Q: What does HSEsol give for a nanosheet of Ga2TeSe (remark: doubtful)?
A: The ionization energy is 5.71 eV.

Q: What does PW91 give for Ga2Cu [Fm-3m] (remark: doubtful: it includes the strain energy of another functional's geometry)?
A: The formation enthalpy is -0.08 eV/atom.

Q: What does MEAM (force field) give for the (11-20) face of FePd [R-3m] (4.0 Å film)?
A: The surface energy σ is 2.00 J m-2.

Task: estimate the DFT (r2SCAN) result for Zr4CuAuSe8 [F-43m].
Answer: calculated Eg 0.00 eV